formula, space group, case, functional, electron affinity [eV]
α-spodumene (LiAlSi2O6), -, "(110) surface plane, top layer O, then AlO, from the bulk band edges", HSE06 hybrid DFT, 1.60
orthorhombic GaTi2V2Se8, No. 44, "(011) surface plane, top layer Ga, then Se, from the bulk band edges", HSE06 hybrid DFT, 4.98